Computed values

Crystal; Space group; Theory; Lattice constant a [Å]; Lattice constant b [Å]; Lattice constant c [Å]; Density [g/cm³]; Mean distance to the nearest neighbour [Å]
K₂PdS₂; Immm; r2SCAN; 3.615; 7.143; 9.364; 3.417; 2.729